HSE06 predicts that HgSnF₆ (No. 148) (on the lattice of HgVF6) has a computed band gap of 4.51 eV.